Calculated properties

compound; space group; case; functional; remark; result
Al(111) (clean surface); -; ordered monolayer of the sulfonic acid C4H10O3S (R-SO3H → RSO3* + ½ H2, R = butyl), surface density 3.63 molecules per nm², 1 in each cell; BEEF-vdW on rev-vdW-DF2 geometries; "this kind of calculation missed its lab check; such changes were mostly too negative; a thicker slab binds a little more weakly"; work function change upon coating -0.49 eV
In-Ga-O in the amorphous phase (In:Ga at. ratio 1:5); -; "O atom (bonded to 4 Ga; 3.76 Å from the defect) at an O vacancy (charge 0; the missing O was bonded to 3 Ga; nearest metals Ga at 1.4 Å, Ga at 1.7 Å, Ga at 2.8 Å, Ga at 3.1 Å and Ga at 3.3 Å)"; r2SCAN; "not checked against measurements; a learned potential made the glass; includes a lasting rearrangement of the glass; with the core hole its sign may differ"; "O 1s XPS binding energy shift (initial-state approximation) referenced to the mean of all O sites in the defect-free film -0.18 eV; O 1s binding energy shift without final-state effects, relative to the same atom in the absence of the defect -0.14 eV"
Ni(111) (clean surface); -; ordered monolayer of the amine C4H11N (R-NH2 → RNH2*, R = butyl), surface density 3.85 molecules per nm², 1 in each cell; rev-vdW-DF2; "not checked against measurements; uncertain by about 0.2 μB"; spin moment of the ferromagnetic slab after coating minus that before -0.2 μB per molecule
reaction HCHO* → CH2* + O* on Ir(111) precovered with 1.9 hfac per nm²; -; 1.61 nm² cell, hfac: hexafluoroacetylacetonate; rev-vdW-DF2; "this method missed its lab check on clean surfaces' barriers; any barrier to entering the layer is left out"; ETS − E(gas-phase reactant) 0.17 eV
cleavage of the SiHF-Si back bond (the Si-Si bond) by water with H3PO4 as helper on an edge of a ten-atom Si cluster capped with H, representing a Si(100) face, in aqueous solution; -; 3 additional explicit H₂O, etchant at 1 mol L⁻¹, associative reaction path; ωB97M-V/C-PCM//B3LYP-D4; "this method missed its lab check; the change with temperature is unreliable"; "log10(k_Eyring/s⁻¹) per bond at 80 °C with 1 mol/L etchant -4.8; log10(k_Eyring/s⁻¹) per bond at 160 °C with 1 mol/L etchant -3.6"
hydroxylated wurtzite ZnO(0001) with a bridging OH density of 5.6 × 10¹⁴ cm⁻²; -; "surface O atom (bonded to Zn, and to Sn of the adsorbate; 0.7 Å above the adsorbate-free surface's top heavy atom) beside the adsorbed product of the step O-SnMe(NMe2)2* + H2O → O-SnMe(NMe2)(OH)* + HNMe2 (earlier: SnMe(NMe2)3 binds at O-H and loses NMe2 as HNMe2), adsorption density 0.92 nm⁻²"; r2SCAN on r2SCAN+rVV10 geometries; "the slab has an unscreened polarization field; the product may have lower forms"; "Bader atomic charge q(O) in the electronic ground state -1.25 e; net Bader charge of the core-ionized oxygen atom, core-hole charge included -0.77 e"
adsorbed CH3O → adsorbed CH3 + adsorbed O on θ-CuAl2(101) with Al/Cu termination; -; -; optB88-vdW//rev-vdW-DF2; not checked against measurements; energy of reaction with all species adsorbed separately -1.31 eV
cubic diamond (carbon); -; B–O defect pair (B_C–O_C), charge 0, spin 1/2, about Cs symmetry, nucleus: O with 2 C at 1.48 Å and 1 B at 1.58 Å, part of the defect, 2.1 Å from the atom with the most spin; PBEsol on HSE06 geometries; -; "¹⁷O Fermi contact term -190 MHz; ¹⁷O dipolar hyperfine coupling T (A∥ = a_iso + 2T) -13.1 MHz; e²qQ/h for ¹⁷O 10.8 MHz; spin density integrated over the atom's Voronoi cell 0.096 electrons"
ordered Hf0.5Zr0.5O2; Pc, monoclinic; Sc–Ta defect pair (Sc_Hf–Ta_Hf), polar orthorhombic phase, Hf and Zr in alternate (001) planes, charge -1, spin 1/2, about C1 symmetry, nucleus: O with 2 Zr at 2.13 to 2.20 Å, 1 Sc at 2.15 Å and 1 Ta at 2.20 Å, 2.2 Å from the atom with the most spin; HSE06; -; "¹⁷O Fermi contact term 0.52 MHz; ¹⁷O dipolar hyperfine coupling T (A∥ = a_iso + 2T) -3.60 MHz; e²qQ/h for ¹⁷O 0.95 MHz; nuclear quadrupole coupling asymmetry η 0.31; spin density integrated over the atom's Voronoi cell 0.036 electrons; p-projected spin magnetization within the atom's PAW sphere 0.008 electrons"
α-In2Se3-type monolayer of Al2Se2Te (Se-Al-Te-Al-Se from the bottom); -; relaxed from a polar start, tetrahedral metal below and octahedral metal above; HSE06 on r2SCAN+rVV10 geometries; "not checked against measurements; another form is lower than the polar one"; calculated bandgap energy 1.09 eV
SrZrO3-based perovskite alloy with 1 Na on the Sr sublattice and 1 F on the O sublattice per 8 formula units; -; most stable configuration found, fully relaxed, Pm symmetry, pseudocubic a ≤ b ≤ c, clamped single-domain values at 0 K; LDA; "not checked against measurements; the cell is polar, so this may be a frozen ferroelectric's response"; "large-signal permittivity along a over ±1 MV/cm 32.9; field-induced polarization along a at 1 MV/cm (stiffer sense) 2.77 μC cm⁻²; stored energy density at 1 MV/cm along a (stiffer field polarity) 1.38 J/cm³; polarization change ΔP along a under 1 MV/cm applied in the dielectrically softer sense 2.89 μC cm⁻²; Wst (1 MV/cm, E ∥ a, softer sense) 1.46 J/cm³"
atomic H adsorbed on Al/Sc-terminated Al3Sc(111) precovered with 8.6 CH3 per nm²; -; slab cell with a surface area of 1.16 nm²; r2SCAN+rVV10//rev-vdW-DF2; the same calculation in rev-vdW-DF2 missed its lab check on clean surfaces; "E_form (ref. H2(g)) -0.30 eV; E_ads − E_ads(clean surface), positive if weaker 0.20 eV"
non-crystalline InGaZnO4 formed by cooling at 3 kelvin per picosecond; -; "O atom (bonded to 1 In and 3 Zn; 3.89 Å from the defect) at an O vacancy holding two H (charge +2; as one H on metal and a hydroxyl; the missing O was bonded to 2 In and 2 Zn; nearest metals In at 2.1 Å, In at 2.1 Å, Zn at 2.2 Å, Zn at 2.5 Å and Ga at 3.4 Å)"; r2SCAN; "not checked against measurements; a learned potential made the glass; without the cell's charged background, about 0.2 eV higher per unit of positive charge; with the core hole its sign may differ"; "O 1s XPS binding energy shift (initial-state approximation) referenced to the mean of all O sites in the defect-free film 0.07 eV; O 1s binding energy shift without final-state effects, relative to the same atom in the absence of the defect 0.08 eV"
one Ti atom adsorbed on θ-TaN(0001) with NH occupying every site of the next N layer; -; -; transition-state theory on rev-vdW-DF2; "the same calculation in r2SCAN+rVV10 missed its lab check on barriers; it has partly or wholly broken a bond of the surface; an idealized termination"; "jump rate per path along the easiest diffusion direction at 25 °C 1.9e-15 s⁻¹; jump rate per path along the easiest diffusion direction at 100 °C 6.9e-10 s⁻¹; jump rate per path along the easiest diffusion direction at 250 °C 0.0015 s⁻¹; jump rate per path along the easiest diffusion direction at 400 °C 5.0 s⁻¹"
amorphous In-Zn oxide (In:Zn = 1:3); -; "O atom (neighbours Zn at 1.89 Å (which has 3 O), Zn at 1.95 Å (4 O), Zn at 1.97 Å (5 O), In at 2.14 Å (5 O); 2.17 Å from the defect) at an O vacancy (charge 0; the missing O was bonded to 1 In and 3 Zn; nearest metals In at 1.7 Å, Zn at 1.8 Å, Zn at 2.1 Å, Zn at 2.5 Å and In at 3.3 Å)"; LAK ΔSCF on r2SCAN geometries; "not checked against measurements; a learned potential made the glass; it may ionize in a larger cell"; O 1s chemical shift in binding energy, referenced to the average of all O sites in the defect-free film -0.03 eV
oxalic acid cleavage of the Sn-O bond in Sn(OH)3-OSn(OH)3, a cluster model of SnO2, in aqueous solution; -; 3 extra explicit H2O, [etchant] = 1 M, incoming ligand coordinates to the metal first; LC-ωPBE-D3(BJ)/SMD//B3LYP-D4; "this method missed its lab check; no saddle was found, so a constrained structure stands in for it; includes the metal's uptake of water; the metal may hold too few waters; forms with a further bridge, which can be much lower, were left out"; relative Gibbs energy of TS3 (Sn-O scission, 25 °C, separated reactants = 0) -93.7 kJ/mol
amorphous HfO2 with a surface fluorine density of 6.7 nm⁻²; -; "surface F atom (bonded to Hf; accepting an H bond from O; 1.6 Å below the adsorbate-free surface's top heavy atom) beside intact adsorbed EtOH, adsorption density 0.84 nm⁻²"; r2SCAN ΔSCF on r2SCAN+rVV10 geometries; "its lab check passed, but had no case like this; one small patch, and a learned potential made the glass; the surface is metastable, as it has a lower form; a bond of the surface opens"; binding energy Eb of the fluorine 1s level with respect to the vacuum level of the surface without adsorbates (calibrated to one measured line) 690.84 eV
shorted metal-ferroelectric-metal structure of Pca2_1 HfO2(001) with Cr(110) as top and bottom electrodes; -; film thickness 8 cation planes, BCC Cr electrodes strained to the film, sharp interfaces, single domain, cubic fluorite reference for P; r2SCAN+rVV10; "not checked against measurements; the electrode is strained by up to 5.4%; sensitive to spin"; electric displacement field at the center of the film 56.1 μC cm⁻²
ZrSi2 (zirconium disilicide); Cmcm, orthorhombic; interstitial Cd; RPBE on r2SCAN geometries; "not checked against measurements; it pushes an atom of Si off its site"; solution energy of Cd relative to bulk Cd 3.83 eV
a single Au adatom at a close-packed step of Rh(100); -; -; PBEsol; the same calculation in r2SCAN+rVV10 missed its lab check on barriers; "hop barrier on the terrace at the top of the step 0.656 eV; diffusion barrier for hopping along the lower step edge 0.418 eV; E_hop for descent over the step (from the upper edge) 0.797 eV; Ehrlich–Schwoebel barrier for hopping (step-descent saddle energy minus terrace saddle energy) 0.142 eV"
(-111)-oriented HfF4 surface; -; reaction Hf* + 4 F* + HNMe2(g) → Hf vacancy + HfF3(NMe2)(g) + HF(g) at a top Hf atom (originally bonded to 6 F), 1.78 nm² slab cell; HSE06-D3(BJ)//r2SCAN+rVV10; r2SCAN+rVV10 missed its lab check on which materials etch; overall reaction energy per removed atom 3.83 eV
H3O⁺-assisted hydrolysis of the Ti–N bond of TiF3-NH2 (a model cluster for the oxidized titanium nitride surface) in water; -; 3 extra explicit H2O, [etchant] = 1 M, hydrolysis pathway; DLPNO-CCSD(T)/CBS//B3LYP-D4 plus ωB97M-V/SMD solvation; "this method missed its lab check; the change with temperature is unreliable; the metal has fewer neighbors than in many solids, so may react far more easily than its film; the metal may hold too few waters; ωB97M-V's barriers on metals are below measured ones"; "log10(k_Eyring/s⁻¹) per bond at 80 °C with 1 mol/L etchant 3.5; log10(k_Eyring/s⁻¹) per bond at 160 °C with 1 mol/L etchant 5.4"
(0001)-oriented wurtzite Al0.75Y0.25N between short-circuited tantalum-terminated TaC(111) electrodes; -; single-domain film of 8 cation layers, zigzag-chain ordering of the minority cation, abrupt interfaces, rocksalt TaC coherently strained to the film; r2SCAN+rVV10; "not checked against measurements; the electrode is strained by up to 6.2%"; ratio of the out-of-plane polarization in the middle of the film to that of the bulk 100 %
zinc-blende boron nitride; -; vacancy–H defect pair (V_N–H_i), charge +1, spin 1/2, about C3v symmetry, nucleus: N with 4 B at 1.54 to 1.56 Å, 2.21 Å from the atom with the most spin, mean of 3 alike; PBEsol on HSE06 geometries; -; "a_iso(¹⁴N) 4.11 MHz; dipolar hyperfine coupling T of ¹⁴N (A∥ = A_iso + 2T) 1.07 MHz; spin density integrated over the atom's Voronoi cell 0.014 electrons"